DFT results

With r²SCAN, we obtain for Al4FeCr (P4/mmm) a formation energy per atom of -0.19 eV per atom.
With r2SCAN+rVV10, we obtain for Au2Ba3As4 (C2/m) a 5p orbital population per Ba atom (occupied states) of 6.0, a barycentre of the filled part of the Ba 5p band referenced to the Fermi energy of -13.51 eV, a 5d orbital population per Au atom (occupied states) of 9.7, a barycentre of the filled part of the Au 5d band referenced to the Fermi energy of -4.72 eV, a 4s orbital population per As atom (occupied states) of 1.8 and a barycentre of the filled part of the As 4s band referenced to the Fermi energy of -10.58 eV.